Calculated properties

Q: What does DLPNO-CCSD(T)/CBS//B3LYP-D4 plus ωB97M-V/SMD solvation give for the aqueous-phase Ge-H oxidation of GeH3-H by H2O2 with HCl (3 additional explicit water molecules, 1 M preassociated etchant, single-step oxidation) (remark: this method missed its lab check)?
A: The Gibbs free energy of the reactant complex relative to the separated reactants at 25 °C is 23.7 kJ mol⁻¹, the ΔG‡ relative to separated reactants (Ge-O and H-O forming, Ge-H and O-O breaking, 25 °C) is 120.5 kJ mol⁻¹ and the Gibbs free energy of the product complex relative to the separated reactants at 25 °C is -368.6 kJ mol⁻¹.